DFT results

ordered In₀.₅Ga₀.₅Bi in I-42d, no. 122; r²SCAN+rVV10; ω_p,min over all directions 0.59 eV; highest Drude plasma frequency along any direction 0.60 eV; ω_p,a 0.59 eV; ω_p (E ∥ b) 0.59 eV; c-axis plasma frequency 0.60 eV; r.m.s. velocity on the Fermi surface 3.75 10⁵ m/s
Zr₂Al₃C₄ in P6₃/mmc, no. 194; r2SCAN meta-GGA; ω_p,min over all directions 0.67 eV; highest Drude plasma frequency along any direction 4.62 eV; ω_p,a 4.62 eV; ω_p (E ∥ b) 4.62 eV; c-axis plasma frequency 0.67 eV; r.m.s. velocity on the Fermi surface 7.96 10⁵ m/s
ordered TiGe₀.₅Si₁.₅ in Pmmn, no. 59; r2SCAN meta-GGA; ω_p,min over all directions 1.94 eV; highest Drude plasma frequency along any direction 3.47 eV; ω_p,a 3.13 eV; ω_p (E ∥ b) 3.47 eV; c-axis plasma frequency 1.94 eV; r.m.s. velocity on the Fermi surface 4.60 10⁵ m/s